Q: What does r2SCAN give for CaSbF5 (space group C2/c, monoclinic)?
A: The quadrupole coupling size (Sb) is 342 MHz and the highest NQR line (Sb) is 95.6 MHz.

Task: estimate the r2SCAN result for LaPuN2I (space group P2_1/m, monoclinic).
Answer: quadrupole coupling size (I) 139 MHz and highest NQR line (I) 41.3 MHz

Task: estimate the r2SCAN result for Sr2Cu4SbAs3 (space group P-4m2, tetragonal).
Answer: quadrupole coupling size (Sb) 380 MHz and highest NQR line (Sb) 114 MHz

Task: estimate the r2SCAN result for La2NiIr3Sb4 (space group P-4m2, tetragonal).
Answer: quadrupole coupling size (Ni) 1.74 MHz and highest NQR line (Ni) 0.871 MHz

Task: estimate the r2SCAN result for TiCrPt6 (space group P4/mmm, tetragonal).
Answer: quadrupole coupling size (Cr) 6.68 MHz and highest NQR line (Cr) 3.34 MHz

Q: What does r2SCAN give for Y3MgIr2PdZn2 (space group Amm2)?
A: The quadrupole coupling size (Pd) is 104 MHz, the highest NQR line (Pd) is 27.6 MHz, the field gradient Vzz (Zn) is -1.62 ×10²¹ V/m², the field gradient's asymmetry (Zn) is 0.23, the quadrupole coupling size (Zn) is 4.79 MHz and the highest NQR line (Zn) is 1.42 MHz.

Q: What does r2SCAN give for KNa4CuO2Se (space group P4/mmm)?
A: The quadrupole coupling size (Na) is 6.97 MHz, the highest NQR line (Na) is 3.49 MHz, the field gradient Vzz (Cu) is -9.46 ×10²¹ V/m², the field gradient's asymmetry (Cu) is 0.00, the quadrupole coupling size (Cu) is 50.3 MHz and the highest NQR line (Cu) is 25.2 MHz.

Q: What does r²SCAN+rVV10 give for NaBeScTe3 (space group Cmcm)?
A: The quadrupole coupling size (Be) is 0.221 MHz, the highest NQR line (Be) is 0.122 MHz, the field gradient Vzz (Sc) is 2.28 ×10²¹ V/m², the field gradient's asymmetry (Sc) is 0.38, the quadrupole coupling size (Sc) is 12.1 MHz and the highest NQR line (Sc) is 2.56 MHz.

Q: What does r²SCAN+rVV10 give for KAlTe2 (space group I4/mcm)?
A: The quadrupole coupling size (Al) is 1.80 MHz, the highest NQR line (Al) is 0.541 MHz, the field gradient Vzz (Te) is -26.3 ×10²¹ V/m² and the field gradient's asymmetry (Te) is 0.65.

Q: What does r²SCAN+rVV10 give for Cs3La3US8 (space group R-3m, rhombohedral)?
A: The quadrupole coupling size (La) is 43.3 MHz and the highest NQR line (La) is 9.26 MHz.

Q: What does r²SCAN+rVV10 give for CaBi2Cu2O4Se2 (space group I4/mmm)?
A: The quadrupole coupling size (Bi) is 259 MHz, the highest NQR line (Bi) is 43.2 MHz, the field gradient Vzz (Cu) is 3.17 ×10²¹ V/m², the field gradient's asymmetry (Cu) is 0.00, the quadrupole coupling size (Cu) is 16.9 MHz and the highest NQR line (Cu) is 8.43 MHz.

Q: What does r²SCAN+rVV10 give for CsZnCrTe3 (space group P2_1/m, monoclinic)?
A: The quadrupole coupling size (Zn) is 7.23 MHz, the highest NQR line (Zn) is 2.17 MHz, the field gradient Vzz (Cr) is 1.30 ×10²¹ V/m², the field gradient's asymmetry (Cr) is 0.47, the quadrupole coupling size (Cr) is 4.72 MHz and the highest NQR line (Cr) is 2.45 MHz.

Task: estimate the r2SCAN result for Ca2Pd3GeSi4 (space group P-4m2, tetragonal).
Answer: quadrupole coupling size (Ge) 40.5 MHz and highest NQR line (Ge) 6.75 MHz

Task: estimate the r2SCAN result for SrAuIn (space group Pnma, orthorhombic).
Answer: quadrupole coupling size (In) 106 MHz and highest NQR line (In) 16.1 MHz

Q: What does r²SCAN+rVV10 give for Cs2VTe3 (space group Cmcm, orthorhombic)?
A: The quadrupole coupling size (V) is 9.62 MHz and the highest NQR line (V) is 2.06 MHz.

Q: What does r2SCAN give for KZnB3O6 (space group P-1, triclinic)?
A: The quadrupole coupling size (Zn) is 20.5 MHz and the highest NQR line (Zn) is 5.97 MHz.

Task: estimate the r2SCAN result for Ti9Zn2Ga (space group P4/mmm, tetragonal).
Answer: quadrupole coupling size (Ga) 2.29 MHz and highest NQR line (Ga) 1.15 MHz

Task: estimate the r2SCAN result for TaCrGaC (space group P-3m1, trigonal).
Answer: quadrupole coupling size (Cr) 3.45 MHz, highest NQR line (Cr) 1.73 MHz, field gradient Vzz (Ga) -13.9 ×10²¹ V/m², field gradient's asymmetry (Ga) 0.00, quadrupole coupling size (Ga) 57.6 MHz and highest NQR line (Ga) 28.8 MHz

Task: estimate the r2SCAN result for Ti6NiAl2 (space group P-62m, hexagonal).
Answer: quadrupole coupling size (Al) 10.6 MHz and highest NQR line (Al) 3.17 MHz

Task: estimate the r2SCAN result for Rb2Li3GaS4 (space group Ibam, orthorhombic).
Answer: quadrupole coupling size (Ga) 4.51 MHz, highest NQR line (Ga) 2.28 MHz, field gradient Vzz (S) 9.20 ×10²¹ V/m², field gradient's asymmetry (S) 0.08, quadrupole coupling size (S) 15.4 MHz and highest NQR line (S) 7.73 MHz

Task: estimate the r2SCAN result for Zr2Pd9Bi (space group P4/mmm, tetragonal).
Answer: quadrupole coupling size (Bi) 117 MHz and highest NQR line (Bi) 19.5 MHz

Task: estimate the r²SCAN+rVV10 result for PuIBrF (space group R3m, rhombohedral).
Answer: quadrupole coupling size (Br) 27.2 MHz, highest NQR line (Br) 13.6 MHz, field gradient Vzz (F) -6.43 ×10²¹ V/m² and field gradient's asymmetry (F) 0.00

Task: estimate the r2SCAN result for alpha-cristobalite GeO2 (space group P41212).
Answer: quadrupole coupling size (O) 7.54 MHz and highest NQR line (O) 2.14 MHz

Q: What does r2SCAN give for Ca6AsN2Br3 (space group C2/m, monoclinic)?
A: The quadrupole coupling size (N) is 0.514 MHz and the highest NQR line (N) is 0.389 MHz.

Q: What does r²SCAN+U give for Co2CrO5 (space group C2/c, monoclinic)?
A: The quadrupole coupling size (Cr) is 31.0 MHz and the highest NQR line (Cr) is 16.0 MHz.

Task: estimate the r2SCAN result for Ti2AuAl (space group P4/mmm, tetragonal).
Answer: quadrupole coupling size (Al) 8.80 MHz and highest NQR line (Al) 2.64 MHz

Q: What does r2SCAN give for Zr4PdGa (space group P4/mcc, tetragonal)?
A: The quadrupole coupling size (Pd) is 91.9 MHz, the highest NQR line (Pd) is 27.6 MHz, the field gradient Vzz (Ga) is 7.03 ×10²¹ V/m², the field gradient's asymmetry (Ga) is 0.00, the quadrupole coupling size (Ga) is 29.1 MHz and the highest NQR line (Ga) is 14.5 MHz.

Task: estimate the r2SCAN result for LiSr3NbO6 (space group R-3c, rhombohedral).
Answer: quadrupole coupling size (Sr) 31.0 MHz, highest NQR line (Sr) 4.91 MHz, field gradient Vzz (Nb) -0.94 ×10²¹ V/m², field gradient's asymmetry (Nb) 0.00, quadrupole coupling size (Nb) 7.28 MHz and highest NQR line (Nb) 1.21 MHz

Q: What does r2SCAN give for Ba2ZnIn4Al3 (space group P-4m2)?
A: The quadrupole coupling size (Zn) is 10.6 MHz and the highest NQR line (Zn) is 3.17 MHz.

Q: What does r²SCAN+rVV10 give for Ca2La4Sb3O2 (space group I4/mmm, tetragonal)?
A: The quadrupole coupling size (La) is 51.0 MHz, the highest NQR line (La) is 10.5 MHz, the field gradient Vzz (O) is 0.21 ×10²¹ V/m², the field gradient's asymmetry (O) is 0.00, the quadrupole coupling size (O) is 0.132 MHz and the highest NQR line (O) is 0.040 MHz.

Q: What does r2SCAN give for MgPd2Ga2 (space group C2/c, monoclinic)?
A: The quadrupole coupling size (Pd) is 113 MHz, the highest NQR line (Pd) is 30.3 MHz, the field gradient Vzz (Ga) is -4.80 ×10²¹ V/m², the field gradient's asymmetry (Ga) is 0.95, the quadrupole coupling size (Ga) is 19.8 MHz and the highest NQR line (Ga) is 11.3 MHz.

Q: What does r²SCAN+rVV10 give for Ba2ICl3 (space group P-4m2, tetragonal)?
A: The quadrupole coupling size (I) is 54.7 MHz and the highest NQR line (I) is 16.4 MHz.